Formula & Functional & Remark & Result \\
\hline
single cobalt adatom on copper (111) subjected to 3% in-plane biaxial compression & transition-state theory on RPBE with r²SCAN+rVV10's prefactor & not checked against measurements; only a scale, as the barrier is under 3 kT & single-path hopping rate in the most favourable direction at 25 °C 8.8e+11 s⁻¹; single-path hopping rate in the most favourable direction at 100 °C 1e+12 s⁻¹; single-path hopping rate in the most favourable direction at 250 °C 1.3e+12 s⁻¹; single-path hopping rate in the most favourable direction at 400 °C 1.4e+12 s⁻¹ \\
isolated Mo adatom on Ta(110) with 25% Mn in the top layer & transition-state theory on PBEsol & not checked against measurements; the clean slab's structure differs between functionals; the added element's arrangement is assumed & single-path hopping rate in the most favourable direction at 25 °C 9.8e-19 s⁻¹; single-path hopping rate in the most favourable direction at 100 °C 1.4e-12 s⁻¹; single-path hopping rate in the most favourable direction at 250 °C 1.4e-05 s⁻¹; single-path hopping rate in the most favourable direction at 400 °C 0.11 s⁻¹ \\
isolated Co adatom on the bare ZrN(100) surface & transition-state theory on rev-vdW-DF2 with r²SCAN+rVV10's prefactor & the same calculation in r2SCAN+rVV10 missed its lab check on barriers; the program warned about an electronic state & single-path hopping rate in the most favourable direction at 25 °C 0.027 s⁻¹; single-path hopping rate in the most favourable direction at 100 °C 20 s⁻¹; single-path hopping rate in the most favourable direction at 250 °C 39000 s⁻¹; single-path hopping rate in the most favourable direction at 400 °C 2.5e+06 s⁻¹ \\
isolated titanium adatom on the (110) surface of tungsten subjected to 1.5% tensile biaxial strain & transition-state theory on r²SCAN+rVV10 & not checked against measurements & single-path hopping rate in the most favourable direction at 25 °C 7100 s⁻¹; single-path hopping rate in the most favourable direction at 100 °C 390000 s⁻¹; single-path hopping rate in the most favourable direction at 250 °C 3.7e+07 s⁻¹; single-path hopping rate in the most favourable direction at 400 °C 4.6e+08 s⁻¹ \\
Mg monomer on Os(0001) & transition-state theory on RPBE with r²SCAN+rVV10's prefactor & the same calculation in r2SCAN+rVV10 missed its lab check on barriers & single-path hopping rate in the most favourable direction at 25 °C 8.7e+10 s⁻¹ \\
In monomer on Rh(100) & transition-state theory on RPBE with r²SCAN+rVV10's prefactor & the same calculation in r2SCAN+rVV10 missed its lab check on barriers & single-path hopping rate in the most favourable direction at 25 °C 800000 s⁻¹; single-path hopping rate in the most favourable direction at 100 °C 1.7e+07 s⁻¹; single-path hopping rate in the most favourable direction at 250 °C 5.7e+08 s⁻¹; single-path hopping rate in the most favourable direction at 400 °C 4e+09 s⁻¹ \\
F monomer on Nb(110) & transition-state theory on PBEsol with r²SCAN+rVV10's prefactor & the same calculation in r2SCAN+rVV10 missed its lab check on barriers & single-path hopping rate in the most favourable direction at 25 °C 9.7e+08 s⁻¹; single-path hopping rate in the most favourable direction at 100 °C 5.2e+09 s⁻¹; single-path hopping rate in the most favourable direction at 250 °C 3.5e+10 s⁻¹; single-path hopping rate in the most favourable direction at 400 °C 1e+11 s⁻¹ \\
isolated silver adatom on the (111) surface of aluminum subjected to 3% tensile biaxial strain & transition-state theory on RPBE with r²SCAN+rVV10's prefactor & not checked against measurements; only a scale, as the barrier is under 3 kT & single-path hopping rate in the most favourable direction at 25 °C 9.2e+10 s⁻¹; single-path hopping rate in the most favourable direction at 100 °C 1.6e+11 s⁻¹; single-path hopping rate in the most favourable direction at 250 °C 3.1e+11 s⁻¹; single-path hopping rate in the most favourable direction at 400 °C 4.4e+11 s⁻¹ \\
isolated W adatom on Mo(110) with 25% Pt in the top layer & transition-state theory on PBEsol with r²SCAN+rVV10's prefactor & not checked against measurements; the added element's arrangement is assumed & single-path hopping rate in the most favourable direction at 25 °C 1.1e-09 s⁻¹; single-path hopping rate in the most favourable direction at 100 °C 2e-05 s⁻¹; single-path hopping rate in the most favourable direction at 250 °C 1.5 s⁻¹; single-path hopping rate in the most favourable direction at 400 °C 780 s⁻¹ \\
single Pb adatom supported on a WS2 monolayer sheet & transition-state theory on HSE06//r²SCAN+rVV10 with r²SCAN+rVV10's prefactor & the same calculation in r2SCAN+rVV10 missed its lab check on barriers & single-path hopping rate in the most favourable direction at 25 °C 1e+07 s⁻¹; single-path hopping rate in the most favourable direction at 100 °C 9e+07 s⁻¹; single-path hopping rate in the most favourable direction at 250 °C 1.1e+09 s⁻¹; single-path hopping rate in the most favourable direction at 400 °C 4.4e+09 s⁻¹ \\
a single Ru adatom on Ag(111) under 1.5% of biaxial compression & transition-state theory on RPBE with r²SCAN+rVV10's prefactor & not checked against measurements; only a scale, as the barrier is under 3 kT & single-path hopping rate in the most favourable direction at 25 °C 1e+12 s⁻¹; single-path hopping rate in the most favourable direction at 100 °C 1.1e+12 s⁻¹; single-path hopping rate in the most favourable direction at 250 °C 1.3e+12 s⁻¹; single-path hopping rate in the most favourable direction at 400 °C 1.3e+12 s⁻¹ \\
isolated Pb adatom on the bare RuAl(110) surface & transition-state theory on RPBE with rev-vdW-DF2's prefactor & the same calculation in r2SCAN+rVV10 missed its lab check on barriers; the prefactor is assumed, and may be tenfold off & single-path hopping rate in the most favourable direction at 25 °C 180000 s⁻¹; single-path hopping rate in the most favourable direction at 100 °C 5.3e+06 s⁻¹; single-path hopping rate in the most favourable direction at 250 °C 2.4e+08 s⁻¹; single-path hopping rate in the most favourable direction at 400 °C 2e+09 s⁻¹ \\